Calculated properties

crystal, case, theory, remark, classical hole capture barrier at charge +1 from the configuration coordinate diagram [eV]
monoclinic HfO2, "Rh interstitial, net magnetization 1 μB (q = +2), 0 μB (q = +1)", HISS, "the host also self-traps holes; from an extrapolated curve; such barriers missed their lab check, and real ones can be far lower", 1.08